## In3Se4 in R-3m
HSE06 results
N(E) within ~0.4 eV of E_F: 0.174 states/eV per atom

## Ga2O7Si2(010) slab in #14, 4.7 Å film
r2SCAN results
IP: 7.8 eV

## Cd4HgSSe4(100) slab in #44, 4.3 Å film
r2SCAN results
calculated direct gap E_g,dir: 1.913 eV

## IrO4Ru in #109
HSEsol+SOC results
N(E) within ~0.4 eV of E_F: 0.308 states/eV per atom

## NPSr2Zn in #11
mBEEF results
average volume per atom: 22 Å^3/atom

## CoMn8 in #139
SevenNet-0 (machine-learned potential) results
remark: not the ground state
enthalpy of formation: 0.0 eV per atom

## MgPb4S4Se(100) slab in #44, 8.1 Å film
PBEsol results
surface energy σ: 0.5 J/m²

## LaInO3 in P63/mmc, (11-20) surface, 7.6 Å film
PBEsol results
surface energy σ: 0.9 J/m²

## C4CaO4 in #141, neutral carbon vacancy (VC) (3-fold site), 36-atom cell
DSH results
calculated largest energy gap near the Fermi level: 5.929 eV
calculated HOMO-LUMO energy gap ΔE_HL: 5.929 eV
total magnetization of the cell: 2 μB
maximum local spin moment: 0.890 μB

## TaFeB4 in P6/mmm, (11-20) surface, 6.2 Å film
r2SCAN results
remark: doubtful: the cells may be in different spin or electronic states, so their differences needn't come from the stated change
N(E) within ~0.2 eV of E_F: 0.336 states/eV per atom

## Ga2NbO10Sr2Ta in #2
MS1 results
median optical transition energy: 8.316 eV

## Y3AuZn2 in P-3m1, (11-20) surface, 5.0 Å film
r2SCAN+SOC results
N(E) within ~0.2 eV of E_F: 1.026 states/eV per atom

## Al2As6GaIn3 in #8, substitutional lead on the indium site (PbIn) (site 2 of 3), 1 in 9
r2SCAN+SOC results
remark: doubtful: it includes the strain energy of another functional's geometry
ΔE_sub: 1.6 eV

## BaGa2Pd2Y(11-20) slab in #164, 6.8 Å film
PBEsol results
surface energy σ: 1.1 J/m²

## BCa2Ir in #160
mBEEF results
N(E) within ~0.4 eV of E_F: 0.561 states/eV per atom

## β-MoB2 in R-3m, Pb substituting for Mo, 1 in 8
r2SCAN results
N(E) within ~0.4 eV of E_F: 0.274 states/eV per atom

## Ni7Zr2(001) slab in #12, 11.9 Å film
PBEsol results
calculated band gap E_g: 0.0 eV

## β-B3Si, substitutional germanium on the boron site (GeB) (site 4 of 4), 1 in 24
PET-OMat-S (machine-learned potential) results
ΔE_sub: 2.6 eV

## Co3NiTi2 in #166, substitutional scandium on the titanium site (ScTi), 1 in 8
SevenNet-l3i5 (machine-learned potential) results
ΔE_sub: -0.1 eV

## ordered Mg0.6Zn0.4 in #71
LDA results
remark: without LO-TO splitting
highest optical phonon frequency at Γ: 296 cm^-1

## Cu2HgSiTe4 in Pmn21
PBEsol results
enthalpy of formation: -0.1 eV per atom

## CuIr in #12
PET-OMat-S (machine-learned potential) results
Hill shear modulus: 82.33 GPa
aggregate Young's modulus Y (VRH): 219.1 GPa
ν (Hill average): 0.331
longitudinal sound speed in the polycrystalline material: 4.534 km s⁻¹
shear sound speed (polycrystalline): 2.280 km s⁻¹
θ_D from elastic constants: 320.4 K

## MgO4S in #216
PBEsol results
median optical transition energy: 12.40 eV

## AsCaMg2P in #156, neutral magnesium vacancy (VMg) (next to 1 As and 3 P), 30-atom cell, from the pure elements
PBEsol results
formation energy E_f: 3.4 eV